DFT results

Compound; Space group; System; Functional; Remark; Formation enthalpy [eV]
cubic RuSr₂LiO₆; Fm3̄m, No. 225; neutral ruthenium antisite on the lithium site (RuLi), 40-atom supercell, referenced to the pure elements; GGA-PBEsol; -; 0.50
Zr4SnSe10; -; neutral Se vacancy (site 4 of 5) in a sheet, 30-atom cell, from the pure elements; r2SCAN+SOC; doubtful: it includes the strain energy of another functional's geometry; 1.20
rhombohedral Zn₇S₆Se; R3m, No. 160; neutral vacancy on the zinc sublattice (VZn) (site 2 of 7), 42-atom supercell, referenced to the pure elements; r²SCAN; -; 4.45
monoclinic CrPO₅; Cc, No. 9; neutral vacancy on the phosphorus sublattice (VP), 28-atom supercell, referenced to the pure elements; r2SCAN+rVV10; -; 11.20
trigonal TcCs₂F₆; P3̄m1, No. 164; neutral vacancy on the fluorine sublattice (VF), 27-atom supercell, referenced to the pure elements; r²SCAN; -; 4.60
Ba4SrB3N6; Im-3m; neutral N vacancy, 28-atom cell, from the pure elements; HSE; doubtful: it includes the strain energy of another functional's geometry; 3.79
In7PAsSb5; P1; neutral Sb vacancy (site 3 of 5), 28-atom cell, from the pure elements; AM05; doubtful: it includes the strain energy of another functional's geometry; 2.21
monoclinic Zr₈NO₃; C2/m, No. 12; neutral vacancy on the oxygen sublattice (VO) (site 1 of 2), 36-atom supercell, referenced to the pure elements; GGA-PBEsol; -; 5.46
trigonal InVTiC; P3̄m1, No. 164; neutral vacancy on the vanadium sublattice (v_V), 32-atom supercell, referenced to the pure elements; PET-OMat-S (machine-learned potential); -; 3.15
triclinic SnPb₃Se₄; P1̄, No. 2; neutral tin antisite on the selenium site (SnSe) (next to 5 Pb and 1 Sn), 32-atom supercell, referenced to the pure elements; r2SCAN+rVV10; doubtful: it includes the strain energy of another functional's geometry; 2.50
Ca2Pt3NiGe4; P-4m2; neutral Ni-on-Pt antisite (5-fold site), 30-atom cell, from the pure elements; r²SCAN; -; 0.74
monoclinic GaInAsSb; Cm, No. 8; neutral indium antisite on the antimony site (InSb) (next to 2 Ga and 2 In), 36-atom supercell, referenced to the pure elements; r2SCAN+rVV10; -; 1.32
monoclinic YBa₂B₂O₆Cl; P2₁/m, No. 11; neutral vacancy on the oxygen sublattice (VO) (site 2 of 4), 48-atom supercell, referenced to the pure elements; r²SCAN; -; 6.57
rhombohedral In₇AsSb₆; R3m, No. 160; neutral vacancy on the antimony sublattice (VSb) (site 5 of 6), 42-atom supercell, referenced to the pure elements; r2SCAN+D3(BJ); doubtful: it includes the strain energy of another functional's geometry; 2.79
orthorhombic Ti₂PbCaO₆; Amm2, No. 38; neutral titanium antisite on the calcium site (TiCa), 40-atom supercell, referenced to the pure elements; OFR2; doubtful: it includes the strain energy of another functional's geometry; 2.60
cubic SnZnRh; F4̄3m, No. 216; neutral rhodium antisite on the zinc site (RhZn), 24-atom supercell, referenced to the pure elements; HSE; doubtful: it includes the strain energy of another functional's geometry; 0.57
orthorhombic Co₈NbTa₂Ti; Pmm2, No. 25; neutral vacancy on the cobalt sublattice (VCo) (site 3 of 4), 24-atom supercell, referenced to the pure elements; SevenNet-l3i5 (machine-learned potential); -; 1.56
Mg2PdO4; Imma; neutral O vacancy (next to 3 Mg and 1 Pd), 56-atom cell, from the pure elements; r2SCAN+D3(BJ); -; 3.58
tetragonal InBa₂O₃Br; P4/nmm, No. 129; neutral vacancy on the oxygen sublattice (VO) (next to 1 In), 28-atom supercell, referenced to the pure elements; r²SCAN; -; 4.59
Ti3Cu4Si2; P-62m; neutral Ti vacancy, 27-atom cell, from the pure elements; GGA-PBEsol; -; 3.18
Sr3LaPd4; P4/mmm; neutral Sr interstitial, 32-atom cell, from the pure elements; r²SCAN; doubtful; 3.13
cubic Cu₃SrO₄; Pm3̄n, No. 223; neutral fluorine in an interstitial position (Fᵢ), 32-atom supercell, referenced to the pure elements; optB88-vdW; doubtful: it includes the strain energy of another functional's geometry; -0.32
monoclinic TiNb₄TaC₃; Cm, No. 8; neutral vacancy on the niobium sublattice (VNb) (site 2 of 4), 36-atom supercell, referenced to the pure elements; r²SCAN; -; 4.97
monoclinic Pt₃HfS₂Se₆; Cm, No. 8; neutral hafnium self-interstitial (Hfᵢ), 24-atom supercell, referenced to the pure elements; rev-vdW-DF2; doubtful: it includes the strain energy of another functional's geometry; -1.69
monoclinic Zn₃Cd₄MgS₈; Pm, No. 6; neutral vacancy on the cadmium sublattice (VCd) (site 4 of 4), 32-atom supercell, referenced to the pure elements; r2SCAN+D3(BJ)-ATM; doubtful: it includes the strain energy of another functional's geometry; 4.58
orthorhombic Co₆Fe₅Si; Immm, No. 71; neutral vacancy on the cobalt sublattice (VCo) (14-fold site), 24-atom supercell, referenced to the pure elements; GAM; doubtful: it includes the strain energy of another functional's geometry; 2.60
hexagonal Ti₄GeC₂Bi; P6̄m2, No. 187; neutral bismuth antisite on the titanium site (BiTi) (site 2 of 2), 32-atom supercell, referenced to the pure elements; HSE; doubtful: it includes the strain energy of another functional's geometry; 6.00
MgNi4As2; P42/mnm; neutral Ni-on-Mg antisite, 28-atom cell, from the pure elements; DFT-LDA; doubtful: it includes the strain energy of another functional's geometry; 1.00
rhombohedral AgScTe₂; R3m, No. 160; neutral scandium antisite on the silver site (ScAg), 28-atom supercell, referenced to the pure elements; GGA-PBEsol; -; -0.78
monoclinic ordered AlP₀.₂₅As₀.₇₅; Pm, No. 6; neutral arsenic self-interstitial (Asᵢ), 32-atom supercell, referenced to the pure elements; rVV10; doubtful: it includes the strain energy of another functional's geometry; 3.41
triclinic BiSb₂GaTe₆; P1, No. 1; neutral vacancy on the tellurium sublattice (VTe) (next to 2 Ga), 30-atom supercell, referenced to the pure elements; DFT-LDA; doubtful: it includes the strain energy of another functional's geometry; 1.06
CaAg6Al6; C2/m; neutral Ag vacancy (site 2 of 3), 26-atom cell, from the pure elements; GGA-PBEsol; -; 1.05